MgZn3Cd2O6 (space group Cm) was studied in GGA-PBE, where its E_mix (ref. MgZn5O6 and MgCd5O6, both Cm) equals 9.406 meV per atom.